{"compound": "Ca2IrH5", "space_group": "I4mm", "method": "r²SCAN", "enthalpy of formation [eV atom⁻¹]": -0.72}
{"compound": "La₂ScMgSb₂", "space_group": "P4̄m2", "method": "r²SCAN+rVV10", "highest magnetic moment on any atom [μ_B]": 0.07, "volume magnetization μ0M [T]": 0.01, "modulus of the electron spin polarization P(EF) [%]": 0.0, "energy of the lowest non-ferromagnetic order relative to the ferromagnetic state [meV per magnetic atom]": 0.0}
{"compound": "Al-doped 4H-SiC (N_Al = 10^17.8 cm⁻³, T_growth = 1500 °C, anion share = 1)", "method": "r²SCAN", "remark": "in holes, at the solubility limit", "common logarithm of the doping limit per cubic centimetre": 19.29}
{"compound": "CuInSe₂:Zn (N_Zn = 10^17.2 cm⁻³, T_growth = 850 °C, anion share = 1, Cu share = 1)", "method": "HSE with 33% exact exchange", "acceptor level EA [eV]": 0.0386}